Simulation summary

compound & symmetry & system & theory & remark & result \\
\hline
C-doped cubic BN (F-43m) with 6.25% of the N sites substituted (5.3×10²¹ cm⁻³) & - & non-SOC calculation, ordered array of neutral impurities, host at its undoped r2SCAN lattice constants & r2SCAN & not checked against measurements & ratio of free-hole concentration to dopant concentration 1 \\
bond scission in SiH3SiH* to give SiH3* and SiH* on NiSi(010) with a mixed Ni–Si termination (axis convention b < a < c) & - & - & harmonic transition-state theory on r2SCAN+rVV10//rev-vdW-DF2 & the same calculation in rev-vdW-DF2 missed its lab check on barriers; a pose with a barely broken bond is lower; the saddle has no imaginary mode on a rigid slab; the saddle is mainly another motion than the bond's breaking & log10 of the reverse rate constant in s⁻¹ at 300 °C, per site at unit coverages 7.6 \\
beta-Si3N4 & P63/m & Ge on Si's site next to O on N's site, in its lowest form at each charge & r2SCAN & not checked against measurements & relaxation volume in charge state -1 with the Fermi level at the valence band maximum 4.2 Å³; relaxation volume of the defect with charge -1, electron chemical potential at the CBM 1.9 Å³; formation energy shift per percent of tensile biaxial (001) strain, q = -1, at EF = EV -184 meV/%; dE_f/dε for uniaxial stress ∥ [100] (ε > 0 in tension, q = -1, EF = E_VBM, min. over orientations) -133 meV/%; upper limit over orientations of the formation energy vs. tensile strain slope, uniaxial stress along [100], charge -1, Fermi energy at the valence band edge 43 meV/% \\
Ir(111) (clean surface) & - & Co atom (bonded to N and 3 C) of intact adsorbed Co(CO)3(NO), θ = 0.98 nm⁻² & PBEsol ΔSCF on r2SCAN+rVV10 geometries & its lab check passed, but had no case like this; its calibration, in a metal, may not carry over; at best metastable, as a reacted form is lower; less sure for a transition metal in a compound & BE(Co 2p3/2) relative to the Fermi edge with single-line experimental calibration 779.13 eV \\
elementary step CH3NC(CH2)NCH2* → CH3NC(CH2)N* + CH2* over Al/Cu-terminated η2-CuAl(001) with lattice axes ordered b < c < a & - & - & optB88-vdW//rev-vdW-DF2 & not checked against measurements & surface reaction energy ΔE, each adsorbate in its own cell -0.88 eV \\
SiH3Cl on Ni-terminated δ-Ni2Si(100) (b < a < c setting) with 2.9 PF3 nm⁻² preadsorbed & - & surface cell area 1.05 nm² & optB88-vdW//rev-vdW-DF2 & the same calculation in rev-vdW-DF2 missed its lab check on clean surfaces; an adsorbed state may be short-lived; it may split as it lands & E_ads (negative if bound) -1.57 eV; adsorption energy relative to that on the clean surface (positive = destabilized) 0.13 eV \\
V_O–F complex near the Si(001)/Si4O5N2 interface & - & Si side of interface 2, d = 0.6 Å & HISS & one site in one model; a nearby site is lower; a lower state of another sort isn't counted; not checked against measurements & energy change on passivation, with atoms exchanged with F2 molecules and the Fermi level at the centre of the silicon band gap (negative if energy is released) -3.67 eV; passivation reaction energy ΔEr (products minus reactants, HF source, 1/2 H2 by-product, EF at mid-gap of Si) -0.63 eV \\
4H-silicon carbide & - & Cl_C–Ti_Si complex, minimum-energy configuration at every charge state & HSE06 & the spin is unsure; not checked against measurements & algebraically smallest eigenvalue of Pij, the elastic dipole tensor, in the +1 charge state with EF at the valence-band edge (positive if the crystal expands) 10.2 eV; middle eigenvalue of the elastic dipole tensor, charge state +1, EF at the valence band maximum (positive for lattice expansion) 29.2 eV; largest elastic dipole eigenvalue at charge +1, Fermi energy at the valence-band maximum (positive if the lattice expands) 32.9 eV \\